{"compound": "orthorhombic ScGa₃Al₂", "space_group": "Cmmm", "method": "r2SCAN meta-GGA", "N(E_F) [per eV per atom]": 0.31}
{"compound": "RbCaUBr6", "space_group": "P-31c", "method": "r2SCAN+U shifted to the HSE06 gap", "refractive index at 589 nm (E ⊥ c)": 1.75, "refractive index at 589 nm for light polarized along c": 1.73}